Calculated properties

BaAl(BO3)F2 (P-62c), (10-10) facet by r²SCAN+rVV10 => E_surf 1.1 J m-2
Dy2TeS2 (Immm) by r²SCAN, without spin-orbit coupling, averaged at 300 K, over all directions => ⟨mh*⟩ 0.58 m0
Ti3AsNH (Cmcm) by r²SCAN => mass per unit volume 5.68 g cm⁻³, E_coh per atom 5.23 eV/atom, DOS(EF) 0.506 per eV per atom
Pd2As (Cmc21) by RPBE => adsorption energy of atomic hydrogen at the GGA-RPBE level -0.32 eV, adsorption energy of atomic oxygen at the GGA-RPBE level 1.46 eV, hydrogen adsorption energy minus oxygen adsorption energy calculated with the RPBE functional -1.77 eV